Calculated properties

* rhombohedral BaTiO$_{3}$: LMBJ calculated minimum direct band gap 3.749 eV; vs measured: BaTiO3 (P4mm): smallest direct gap 3.05 eV (298 K, optical absorption)
* Al2 Ga1 N4 Y1 in Pmm2, under uniaxial strain of +3.6% in the [010] direction, other dimensions fixed: HSE06 calculated minimum direct band gap 3.504 eV, energy relative to the unstrained structure 14.29 meV per atom, uniaxial normal stress (compression negative) 10.03 GPa
* C1 S14 in R$\bar{3}$m, at a pressure of 3 GPa: rVV10 calculated minimum direct band gap 2.173 eV
* MgZn5S2Se4 in Cm: HSE03 calculated minimum direct band gap 2.523 eV
* Ge3 Si7 in R3m, -0.75% isotropic strain within the (0001) plane: HSE06 calculated minimum direct band gap 1.969 eV, energy relative to the unstrained structure 1.630 meV per atom, half-trace of the in-plane stress tensor (compression negative) -1.689 GPa
* Cd2 O4 Ti1 in C2/m: HSE06 calculated minimum direct band gap 3.493 eV
* γ-InSe in R3m: PBEsol+D3 calculated minimum direct band gap 0.301 eV; vs measured: smallest direct gap 1.35 eV (rhombohedral)
* Be3 Cd1 Se2 Te2 in R3m: HSE06 calculated minimum direct band gap 2.482 eV, directionally averaged hole effective mass (harmonic mean) 0.364 m0